According to revTPSS, the neutral point defect Rh_Ni in TaRhNi4 (F-43m, no. 216) (24-atom simulation cell) has a density of states within about 0.4 eV of the Fermi level of 1.081 states/eV per atom. At the HSE06 level, the point defect Sb_Sn (11-fold site) in LaRhSn5 (P4/mmm, no. 123) (on 1 of 20 sublattice sites) (remark: doubtful: the cells may differ in a second way, such as a distortion that only some of them made, so their differences needn't come from the stated change) shows a density of states within about 0.4 eV of the Fermi level of 0.356 states/eV per atom. At the r2SCAN+SOC level, Ca3La3Pd4 (C2, no. 5) shows a density of states within about 0.4 eV of the Fermi level of 0.726 states/eV per atom. At the r2SCAN+rVV10 level, the point defect Ag_Au in Y3AuZn2 (P-3m1, no. 164) (on 1 of 6 sublattice sites) shows a density of states within about 0.4 eV of the Fermi level of 0.671 states/eV per atom. According to LDA, BaYAu2 (P4/mmm, no. 123) has a density of states within about 0.4 eV of the Fermi level of 0.750 states/eV per atom. At the r²SCAN level, the point defect Zn_Ga in YAu2Ga2 (I4/mmm, no. 139) (on 1 of 10 sublattice sites) shows a density of states within about 0.4 eV of the Fermi level of 0.443 states/eV per atom. At the PBEsol level, Mg3Pt12Ge (P4/mmm, no. 123) shows a density of states within about 0.4 eV of the Fermi level of 0.681 states/eV per atom. According to PBEsol, the point defect W_Al in manganese aluminum (MnAl) (Pm-3m, no. 221) (x_W = 6.25%) has a density of states within about 0.4 eV of the Fermi level of 0.945 states/eV per atom, a spin polarisation near the Fermi level of -76.35 %, a net spin moment of the cell of 26.57 μB and a largest spin moment on one atom of 1.915 μB. According to HISS, the neutral point defect O_i in Y2Ir3Zn (R-3m, no. 166) (24-atom simulation cell) has a density of states within about 0.4 eV of the Fermi level of 0.431 states/eV per atom. According to LDA, the neutral point defect V_Au (site 3 of 3) in Au5Ag (P4/mmm, no. 123) (24-atom simulation cell) has a density of states within about 0.4 eV of the Fermi level of 0.308 states/eV per atom. At the PBEsol level, the point defect Bi_Se (6-fold site) in BaCu4Se3 (Cmcm, no. 63) (on 1 of 12 sublattice sites) shows a density of states within about 0.4 eV of the Fermi level of 0.232 states/eV per atom. At the r2SCAN+SOC level, NbWS3Te (Pm) shows a density of states within about 0.4 eV of the Fermi level of 0.413 states/eV per atom.